Calculated properties

When Co2PdPt2 in C2/m is calculated with HSE06, the computed band gap is 0.00 eV. When MgCd2MnTe4 in Pmm2 is calculated with r²SCAN+rVV10, the effective mass of electrons is 0.24 m₀.